First-principles data

[ωB97M-V/SMD//B3LYP-D4] aqueous cleavage of the Si-N bond of Si(OSi(OH)3)(OH)2-NHSiH3 (a cluster model of nitride with silica on it) by H2F3⁻, plus 3 explicit H2O, etchant conc. 1 M, proceeding associatively (remark: this method missed its lab check): electronic energy ΔE of the prereaction complex referenced to the free reactants = -72.1 kJ mol⁻¹, electronic energy of transition state 1 (silicon–fluorine bond formation) referenced to the infinitely separated reactants = -59.5 kJ mol⁻¹, electronic energy ΔE of the addition intermediate referenced to the free reactants = -118.9 kJ mol⁻¹, electronic energy of TS2 (Si-N bond cleavage) relative to the separated reactants = -99.0 kJ mol⁻¹, electronic energy of the product complex relative to the isolated reactants = -145.6 kJ mol⁻¹
[ωB97M-V/SMD//B3LYP-D4] Zr-O bond breaking by HF(aq) plus H3O⁺(aq) in ZrO2 modeled as a Zr(OH)2F-OZr(OH)3 cluster, explicit solvation by 3 extra waters, 1 molar etchant in preassociated form, bond from metal to entering group formed first (remark: this method missed its lab check; includes the metal's uptake of water; the metal may hold too few waters; forms with a further bridge, which can be much lower, were left out): electronic energy ΔE of the prereaction complex referenced to the free reactants = -220.4 kJ mol⁻¹, electronic energy of the second saddle point (2 H transferred) relative to the separated-reactant asymptote = -215.2 kJ mol⁻¹, electronic energy ΔE of the third TS (rupture of the Zr–O bond) measured from the isolated reactants = -208.0 kJ mol⁻¹
[ωB97M-V/SMD//B3LYP-D4] the aqueous cleavage of the Si-O bond of SiF3-OAl(OH)3⁻ (a cluster model of a silicate of Al) by HF with H3O⁺, 3 further explicit waters, etchant at 1 mol/L, its parts already together, associative path (remark: this method missed its lab check; includes the metal's uptake of water; the metal may hold too few waters; forms with a further bridge, which can be much lower, were left out): electronic energy ΔE of the prereaction complex referenced to the free reactants = -133.9 kJ mol⁻¹, electronic energy of transition state 1 (silicon–fluorine bond formation) referenced to the infinitely separated reactants = -119.7 kJ mol⁻¹, electronic energy of formation of the first intermediate (adduct) from the isolated reactants = -147.3 kJ mol⁻¹, electronic energy ΔE of the second TS (transfer of H) measured from the separated reactants = -107.3 kJ mol⁻¹, ΔE_elec of INT2 (adduct) vs. separated reactants = -114.8 kJ mol⁻¹, TS3 electronic energy referenced to the free reactants (Si-O bond-forming step) = -109.8 kJ mol⁻¹
[ωB97M-V/SMD//B3LYP-D4] OH⁻-induced splitting of the Si–N bond of the water-solvated silicon nitride cluster Si(OH)3-NHSiH3, no additional explicit waters, 1 M etchant, associative pathway (remark: this method missed its lab check; with so few waters the separated reactants lie too high, so the etchant seems too reactive): electronic energy ΔE of the prereaction complex referenced to the free reactants = -83.3 kJ mol⁻¹, electronic energy of transition state 1 (silicon–oxygen bond formation) referenced to the infinitely separated reactants = -33.1 kJ mol⁻¹, electronic energy ΔE of the addition intermediate referenced to the free reactants = -85.8 kJ mol⁻¹, electronic energy of TS2 (Si-N bond cleavage and H transfer) relative to the separated reactants = -19.6 kJ mol⁻¹, electronic energy of the product complex relative to the isolated reactants = -102.2 kJ mol⁻¹
[ωB97M-V/SMD//B3LYP-D4] aqueous cleavage of the Ge-O bond in Ge(GeH3)3-OGeH3 (cluster model of germanium's native oxide) by H3PO4, plus 3 explicit H2O, etchant conc. 1 M, proceeding associatively (remark: this method missed its lab check): electronic energy ΔE of the prereaction complex referenced to the free reactants = -61.2 kJ mol⁻¹, electronic energy of transition state 1 (germanium–oxygen bond formation) referenced to the infinitely separated reactants = -16.0 kJ mol⁻¹, electronic energy ΔE of the addition intermediate referenced to the free reactants = -44.0 kJ mol⁻¹, electronic energy of the product complex relative to the isolated reactants = -68.3 kJ mol⁻¹
[ωB97M-V/SMD//B3LYP-D4] cluster-model (Si10, H-capped, (100)-like) edge Si(OH)2-Si bond under oxidation by H2O2 with HCl in aqueous solution, stepwise oxidation mechanism, with 3 additional explicit waters, etchant as a preformed complex at 1 M (remark: this method missed its lab check): electronic energy ΔE of the prereaction complex referenced to the free reactants = -52.8 kJ mol⁻¹, relative electronic energy of TS1 (Si–O formation and H transfer, separated reactants set to zero) = -2.1 kJ mol⁻¹, electronic energy of formation of the first intermediate (adduct) from the isolated reactants = -18.9 kJ mol⁻¹, electronic energy ΔE of the second TS (transfer of H) measured from the separated reactants = -1.5 kJ mol⁻¹, ΔE_elec of INT2 (adduct) vs. separated reactants = -6.0 kJ mol⁻¹, electronic energy of the third transition state relative to the separated reactants (Si-O forms, Si-Si breaks, O-O breaks and H transfer) = 43.8 kJ/mol
[ωB97M-V/SMD//B3LYP-D4] scission by aqueous HF2⁻ of the Ti–N bond in a TiF3-NHTi(OH)3 cluster modeling the oxidized surface of titanium nitride, 3 extra explicit H2O, [etchant] = 1 M, incoming ligand coordinates to the metal first (remark: this method missed its lab check; includes the metal's uptake of water; the metal may hold too few waters; forms with a further bridge, which can be much lower, were left out): electronic energy ΔE of the prereaction complex referenced to the free reactants = -167.1 kJ mol⁻¹, relative electronic energy of TS1 (Ti–F formation and H transfer, separated reactants set to zero) = -151.2 kJ mol⁻¹, electronic energy change from separated reactants to the intermediate in which the metal has gained a ligand other than water and the bond is still intact = -211.9 kJ mol⁻¹, electronic energy of TS2 (Ti-N bond cleavage) relative to the separated reactants = -158.3 kJ mol⁻¹, electronic energy of the product complex relative to the isolated reactants = -299.8 kJ mol⁻¹
[ωB97M-V/SMD//B3LYP-D4] the aqueous cleavage of the Ge-Ge bond of Ge(GeH3)2(OH)-GeH3 (a cluster model of germanium) by HF with H3O⁺, 3 further explicit waters, etchant at 1 mol/L, its parts already together, associative path (remark: this method missed its lab check): electronic energy ΔE of the prereaction complex referenced to the free reactants = -60.5 kJ mol⁻¹, electronic energy of formation of the first intermediate (adduct) from the isolated reactants = -62.9 kJ mol⁻¹, electronic energy of TS2 (Ge–Ge bond cleavage) relative to separated reactants = 73.5 kJ mol⁻¹, relative electronic energy of the second intermediate (bond cleaved, new group at the center, separated reactants set to zero) = 76.2 kJ mol⁻¹, third transition-state electronic energy for 2 hydrogen transfers, referenced to infinitely separated reactants = 84.7 kJ mol⁻¹, electronic energy of the product complex relative to the isolated reactants = -62.4 kJ mol⁻¹
[ωB97M-V/SMD//B3LYP-D4] aqueous cleavage of the Si-N bond of SiCl(OH)2-NHSiH3 (a cluster model of nitride with leftover Cl) by F⁻ with NH4⁺, associative mechanism, 3 additional explicit waters, preformed etchant complex at 1 mol/L (remark: this method missed its lab check): electronic energy ΔE of the prereaction complex referenced to the free reactants = -56.2 kJ mol⁻¹, electronic energy of transition state 1 (silicon–fluorine bond formation) referenced to the infinitely separated reactants = -42.4 kJ mol⁻¹, electronic energy of formation of the first intermediate (adduct) from the isolated reactants = -82.3 kJ mol⁻¹, electronic energy ΔE of the second TS (transfer of H) measured from the separated reactants = -15.8 kJ mol⁻¹, ΔE_elec of INT2 (adduct) vs. separated reactants = -57.6 kJ mol⁻¹, ΔE(TS3, H transfer) relative to isolated reactants = -41.8 kJ mol⁻¹
[ωB97M-V/SMD//B3LYP-D4] H3PO4-aided Si-O hydrolysis step in aqueous etching of Ti silicate (cluster model SiF3-OTi(OH)3), plus 3 explicit H2O, etchant conc. 1 M, proceeding associatively (remark: this method missed its lab check; includes the metal's uptake of water; the metal may hold too few waters; forms with a further bridge, which can be much lower, were left out): electronic energy ΔE of the prereaction complex referenced to the free reactants = -95.0 kJ mol⁻¹, electronic energy of transition state 1 (silicon–oxygen bond formation) referenced to the infinitely separated reactants = -78.3 kJ mol⁻¹, electronic energy of formation of the first intermediate (adduct) from the isolated reactants = -88.8 kJ mol⁻¹, electronic energy ΔE of the second TS (transfer of H) measured from the separated reactants = -77.5 kJ mol⁻¹, ΔE_elec of INT2 (adduct) vs. separated reactants = -102.9 kJ mol⁻¹, TS3 electronic energy referenced to the free reactants (Si-O bond-forming step) = -70.8 kJ mol⁻¹
[ωB97M-V/SMD//B3LYP-D4] the aqueous cleavage of the Ge-O bond of Ge(GeH3)(OH)2-OGeH3 (a cluster model of germanium's native oxide) by F⁻, 3 further explicit waters, etchant at 1 mol/L, associative path (remark: this method missed its lab check): electronic energy ΔE of the prereaction complex referenced to the free reactants = -56.6 kJ mol⁻¹, electronic energy of transition state 1 (germanium–fluorine bond formation) referenced to the infinitely separated reactants = -36.3 kJ mol⁻¹, electronic energy ΔE of the addition intermediate referenced to the free reactants = -46.8 kJ mol⁻¹, electronic energy of TS2 (Ge-O bond cleavage) relative to the separated reactants = -3.2 kJ mol⁻¹, electronic energy of the product complex relative to the isolated reactants = -43.6 kJ mol⁻¹
[ωB97M-V/SMD//B3LYP-D4] the aqueous cleavage of the Si-Ge bond of SiH2(GeH3)-GeH3 (a cluster model of SiGe) by HF, no further explicit waters, etchant at 1 mol/L, direct path with no adduct (remark: this method missed its lab check): electronic energy ΔE of the prereaction complex referenced to the free reactants = -8.2 kJ mol⁻¹, ΔE_el of the TS relative to the separated reactants, concerted Si-F formation, Si-Ge breaking and H transfer = 162.5 kJ mol⁻¹, electronic energy of the product complex relative to the isolated reactants = -95.5 kJ mol⁻¹
[ωB97M-V/SMD//B3LYP-D4] oxidative attack of aqueous H2O2, together with HF, on the Si–Ge bond of the SiGe model cluster SiH(GeH3)2-GeH3, stepwise oxidation mechanism, with 3 additional explicit waters, etchant as a preformed complex at 1 M (remark: this method missed its lab check): electronic energy ΔE of the prereaction complex referenced to the free reactants = -25.0 kJ mol⁻¹, electronic energy ΔE of transition state 1 (2 hydrogen transfers and Si–O bond formation) referenced to the free reactants = 79.7 kJ mol⁻¹, electronic energy ΔE of the addition intermediate referenced to the free reactants = 79.4 kJ mol⁻¹, electronic energy of the second transition state relative to the separated reactants (Ge-O forms, Si-Ge breaks, O-O breaks and 2 H transfers) = 87.9 kJ/mol, electronic energy of the product complex relative to the isolated reactants = -449.0 kJ mol⁻¹
[ωB97M-V/SMD//B3LYP-D4] breaking of the Ga-N bond in a cluster model of GaN, GaF2(H2O)-NHGa(OH)2(H2O), on reaction with F⁻ in the aqueous phase, 3 extra explicit H2O, [etchant] = 1 M, incoming ligand coordinates to the metal first (remark: this method missed its lab check; includes the metal's uptake of water; the metal may hold too few waters; forms with a further bridge, which can be much lower, were left out): electronic energy ΔE of the prereaction complex referenced to the free reactants = -100.5 kJ mol⁻¹, electronic energy of transition state 1 (gallium–fluorine bond formation) referenced to the infinitely separated reactants = -73.7 kJ mol⁻¹, electronic energy change from separated reactants to the intermediate in which the metal has gained a ligand other than water and the bond is still intact = -112.0 kJ mol⁻¹, electronic energy of TS2 (Ga-N bond cleavage) relative to the separated reactants = -39.1 kJ mol⁻¹, electronic energy of the product complex relative to the isolated reactants = -109.3 kJ mol⁻¹
[ωB97M-V/SMD//B3LYP-D4] aqueous cleavage of the Ge-Si bond of GeH2-Si on an edge of a ten-atom cage cut from silicon and capped with H, as on a (100) face, with Si elsewhere (a cluster model of SiGe) by F⁻, with 3 extra water molecules treated explicitly, 1 mol L⁻¹ etchant, direct pathway involving no adduct (remark: this method missed its lab check): electronic energy ΔE of the prereaction complex referenced to the free reactants = -27.0 kJ mol⁻¹, electronic energy of the first transition state relative to the separated reactants (Ge-F forms, Ge-O forms and Ge-Si breaks) = 94.7 kJ/mol, electronic energy of the reaction intermediate (bond broken, new group bound to the centre) relative to the isolated reactants = 79.9 kJ mol⁻¹, electronic energy of TS2 (Ge-F bond cleavage and H transfer) relative to the separated reactants = 107.9 kJ mol⁻¹, electronic energy of the product complex relative to the isolated reactants = 14.4 kJ mol⁻¹
[ωB97M-V/SMD//B3LYP-D4] water-induced Sn–O bond scission in aqueous Sn(OH)F2-OSn(OH)3 (a molecular model of SnO2), extra explicit H2O: 3, medium: pure water, reaction: hydrolysis (remark: this method missed its lab check; includes the metal's uptake of water; the metal may hold too few waters; forms with a further bridge, which can be much lower, were left out): electronic energy ΔE of the prereaction complex referenced to the free reactants = -207.5 kJ mol⁻¹, ΔE‡ for Sn–O cleavage relative to separated reactants = -154.8 kJ mol⁻¹, electronic energy of the product complex relative to the isolated reactants = -176.7 kJ mol⁻¹
[ωB97M-V/SMD//B3LYP-D4] the aqueous cleavage of the In-As bond of In(OH)2(H2O)-AsH2 (a cluster model of InAs) by OH⁻, 2 further explicit waters, etchant at 1 mol/L, hydrolysis (remark: this method missed its lab check; includes the metal's uptake of water; the metal may hold too few waters): electronic energy ΔE of the prereaction complex referenced to the free reactants = -112.2 kJ mol⁻¹, electronic energy of the intermediate relative to the separated reactants (with the bond broken and no new group other than water on the metal) = -10.2 kJ/mol, electronic energy ΔE of the second TS (transfer of H) measured from the separated reactants = 14.5 kJ mol⁻¹, electronic energy of the product complex relative to the isolated reactants = -49.7 kJ mol⁻¹